{"compound": "α-quartz silicon dioxide", "system": "(B_Si + As_Si) complex, charge -1, spin 1/2, about C1 symmetry, nucleus: O with 1 Si at 1.61 Å and 1 As at 1.76 Å, 1.76 Å from the atom with the most spin", "method": "HSE06", "remark": "this charge is never the stable one", "¹⁷O A-tensor eigenvalue of smallest magnitude [MHz]": -15.2, "principal component of A(¹⁷O) with the second-largest magnitude [MHz]": -15.4, "¹⁷O principal hyperfine coupling constant (largest in magnitude) [MHz]": -30.3, "core contribution to the ¹⁷O Fermi contact term [MHz]": 3.19}
{"compound": "monoclinic hafnium dioxide", "system": "(V_O + V_O) complex, charge +1, spin 1/2, on the O site with 4 Hf at a mean 2.20 Å and the O site with 3 Hf at a mean 2.08 Å, about C1 symmetry, nucleus: O with 3 Hf at 2.05 to 2.10 Å, 3.64 Å from the atom with the most spin", "method": "HSE06", "¹⁷O A-tensor eigenvalue of smallest magnitude [MHz]": -4.82, "principal component of A(¹⁷O) with the second-largest magnitude [MHz]": -4.95, "¹⁷O principal hyperfine coupling constant (largest in magnitude) [MHz]": -12.3, "core contribution to the ¹⁷O Fermi contact term [MHz]": 1.84}
{"compound": "wurtzite zinc(II) oxide", "system": "Ag_Zn defect, charge +1, spin 1, about Cs symmetry, nucleus: O with 4 Zn at 1.95 to 1.98 Å, 5.1 Å from the atom with the most spin, mean of 2 alike", "method": "HSE06", "¹⁷O A-tensor eigenvalue of smallest magnitude [MHz]": 0.64, "principal component of A(¹⁷O) with the second-largest magnitude [MHz]": 0.68, "¹⁷O principal hyperfine coupling constant (largest in magnitude) [MHz]": -4.56, "core contribution to the ¹⁷O Fermi contact term [MHz]": 1.45}
{"compound": "InGaZnO4 (IGZO)", "space_group": "P2/m", "system": "(O_i + Al_Ga) complex, Ga and Zn ordered in rows, charge +1, spin 1/2, about Cs symmetry, nucleus: O with 1 Zn at 2.00 Å and 3 In at 2.15 to 2.18 Å, 3.77 Å from the atom with the most spin, mean of 2 alike", "method": "HSE06", "¹⁷O A-tensor eigenvalue of smallest magnitude [MHz]": -0.42, "principal component of A(¹⁷O) with the second-largest magnitude [MHz]": -0.51, "¹⁷O principal hyperfine coupling constant (largest in magnitude) [MHz]": -15.0, "core contribution to the ¹⁷O Fermi contact term [MHz]": 4.00}
{"compound": "sapphire (aluminium oxide)", "system": "N_i defect, charge 0, spin 1/2, about C1 symmetry, nucleus: O with 4 Al at 1.83 to 2.08 Å, 2.35 Å from the atom with the most spin", "method": "HSE06", "¹⁷O A-tensor eigenvalue of smallest magnitude [MHz]": -10.6, "principal component of A(¹⁷O) with the second-largest magnitude [MHz]": -10.7, "¹⁷O principal hyperfine coupling constant (largest in magnitude) [MHz]": -27.2, "core contribution to the ¹⁷O Fermi contact term [MHz]": 4.02}
{"compound": "β-Ga2O3", "space_group": "C2/m", "system": "Al on Ga's site next to interstitial O, charge +1, spin 1/2, on the Ga site with 6 O at a mean 2.00 Å, about C1 symmetry, nucleus: O with 1 O at 1.31 Å and 2 Ga at 2.06 Å, part of the defect, 1.31 Å from the atom with the most spin", "method": "HSE06", "¹⁷O A-tensor eigenvalue of smallest magnitude [MHz]": 30.5, "principal component of A(¹⁷O) with the second-largest magnitude [MHz]": 34.6, "¹⁷O principal hyperfine coupling constant (largest in magnitude) [MHz]": -194, "core contribution to the ¹⁷O Fermi contact term [MHz]": 62.0}
{"compound": "tetragonal rutile stannic oxide", "system": "N_O defect, charge 0, spin 1/2, about C2v symmetry, nucleus: O with 3 Sn at 2.04 to 2.08 Å, 2.66 Å from the atom with the most spin", "method": "HSE06", "¹⁷O A-tensor eigenvalue of smallest magnitude [MHz]": 3.45, "principal component of A(¹⁷O) with the second-largest magnitude [MHz]": 6.51, "¹⁷O principal hyperfine coupling constant (largest in magnitude) [MHz]": 7.31, "core contribution to the ¹⁷O Fermi contact term [MHz]": 0.13}
{"compound": "monoclinic zirconium oxide", "space_group": "P2_1/c", "system": "La_Zr defect, charge +1, spin 1, about C1 symmetry, nucleus: O with 3 Zr at 2.09 to 2.28 Å and 1 O at 2.29 Å, 2.29 Å from the atom with the most spin", "method": "HSE06", "remark": "a lower, rearranged state exists", "¹⁷O A-tensor eigenvalue of smallest magnitude [MHz]": 6.70, "principal component of A(¹⁷O) with the second-largest magnitude [MHz]": 7.28, "¹⁷O principal hyperfine coupling constant (largest in magnitude) [MHz]": -98.6, "core contribution to the ¹⁷O Fermi contact term [MHz]": 30.3}